Computed values

Task: estimate the LDA result for Fe2CoMn3 (P2/m) (on the lattice of Fe2CoPt3) (remark: doubtful).
Answer: density of states within about 0.2 eV of the Fermi level 1.640 states/eV per atom, spin polarisation near the Fermi level -9.08 % and largest spin moment on one atom 2.480 μB